DFT results

We ran r2SCAN on tetragonal cerium nickel antimonide CeNi2Sb2 in I4/mmm, no. 139 and found that its enthalpy of formation is -0.64 eV/atom.
We ran r2SCAN+U on monoclinic lithium vanadium fluoride LiVF4 in P21/c, no. 14 (remark: the magnetic order is undecided) and found that its max. atomic moment is 1.51 μB, its volume magnetization μ0M is 0.36 T and its energy of the lowest non-ferromagnetic order relative to the ferromagnetic state is 0.0 meV per magnetic atom.
We ran r2SCAN on trigonal barium strontium copper arsenide BaSrCu2As2 in P-3m1, no. 164 and found that its enthalpy of formation is -0.92 eV/atom.
We ran r2SCAN on Y2Ni3Si6 in Cmmm and found that its enthalpy of formation is -0.75 eV/atom.
When LiSc2Al3 in P-3m1 is calculated with PBE, the enthalpy of formation is -0.33 eV/atom.
When Cs2LiP in P63/mmc is calculated with GW (G0W0 from r2SCAN), the calculated E_gap is 1.05 eV.
We ran r2SCAN linear response on orthorhombic FeOF (iron oxyfluoride) in Pca21, no. 29 (transition: Néel) and found that its energy width of the spin-wave dispersion from a linear-response (LR) calculation is 138 meV and its spin-wave velocity (linear response) is 39.2 km/s.
We ran rev-vdW-DF2 on tetragonal Cs2Se (cesium selenide) in I4/mmm, no. 139 and found that its mean atomic volume is 49.2 Å³ per atom.